First-principles data

When cubic perovskite Cl3CsMg is calculated with SevenNet-0 (machine-learned potential), the volume is 27 Å³/atom.
When Hg3PbS2Te2 (R3m, rhombohedral) is calculated with DFT (LDA), the volume is 31 Å³/atom.
We ran DFT (r2SCAN) on ordered Sr3Al2As0.5P3.5 (P1, triclinic) and found that its volume is 25 Å³/atom.
When TaAu5 (P2/m) is calculated with PET-OMat-S (machine-learned potential), the volume is 18 Å³/atom.
When ScSe2 (scandium selenide) (P-1, triclinic) is calculated with hybrid DFT (HSE06), the volume is 24 Å³/atom.
We ran HISS on the Ti-Au compound TiAu4 (I4/m, tetragonal) and found that its volume is 17 Å³/atom.
We ran r2SCAN50 on ordered In0.75Al0.25P0.75Sb0.25 (Pmm2, orthorhombic) ((100) in-plane biaxial strain of +2%) and found that its volume is 26 Å³/atom.
We ran SevenNet-l3i5 (machine-learned potential) on the Ti-Nb-V-Zn compound Ti6NbV2Zn3 (Cmmm, orthorhombic) and found that its volume is 16 Å³/atom.
We ran HISS on CdPb4S3Se2 (I4mm, tetragonal) ((110) in-plane biaxial strain of +2.25%) and found that its volume is 28 Å³/atom.
We ran PET-OMAD-S (machine-learned potential) on InAl3As2Sb2 (R3m) and found that its volume is 27 Å³/atom.
When Ge7Si (R3m) is calculated with DFT (LDA), the volume is 22 Å³/atom.
We ran PET-OMat-S (machine-learned potential) on AlB2N3 (Cmc21) (+3% biaxial strain in the (001) plane) and found that its volume is 8 Å³/atom.